Task: estimate the LAK on r²SCAN geometries result for an O atom (bonded to 1 In and 2 Ga at 1.81 to 2.06 Å) in a-InGaZnO4 (cooling rate 3 K/ps) (defect-free, quenched sample 2) (remark: such values missed their lab check; a learned potential made the glass).
Answer: quadrupole coupling C_Q of ¹⁷O 4.50 MHz